Formula & Symmetry & System & Method & Remark & Electron effective mass [m_0] & lab value \\
\hline
InAlS$_3$ & R$\bar{3}$, No. 148 & - & DFT (r2SCAN) & - & 0.17 & - \\
BScN$_2$ & P$\bar{4}$m2, No. 115 & - & SCAN & - & 0.65 & - \\
anatase (TiO$_2$) & - & (100) biaxial strain, ε = -1.5% & mBJ & - & 0.82 & unstrained TiO2 (anatase, I41/amd): electron mass 1 m_e (single crystal) \\
Li$_2$TaNbO$_6$ & Pmm2, No. 25 & - & DFT-PBEsol & doubtful & 0.47 & - \\
GaB$_3$P$_4$ & P$\bar{4}$3m, No. 215 & - & revPBE+D3(BJ) & - & 0.23 & - \\
Sr$_3$HfTiO$_7$ & I4mm, No. 107 & (110) biaxial strain, ε = +2% & DFT-PBEsol & - & 0.66 & - \\
CuPt-ordered InGaP2 & R3m & - & PW91 & - & 0.06 & InGaP2 (partially ordered, R3m): electron mass 0.08 m_e (film, from linear shift of interface free-electron to acceptor line in GaAs/InGaP2 heterostructure, magneto-photoluminescence) \\
GeSiO$_4$ & Cmmm, No. 65 & ε = +1.6% along [100], all other strain components zero & DFT-PBE & - & 0.33 & - \\
MgCd$_2$ZnSe$_4$ & I$\bar{4}$, No. 82 & (001) biaxial strain, ε = -1.2% & DFT-PBE & - & 0.11 & - \\
WMoO$_4$ & - & two-dimensional (2D) nanosheet & optB88-vdW & - & 0.43 & - \\
Sc3In2N5 & I4/mmm & - & DFT-PBE & - & 0.32 & - \\
Ga$_5$P$_2$As$_3$ & R3m, No. 160 & - & DFT-PBEsol & - & 0.07 & - \\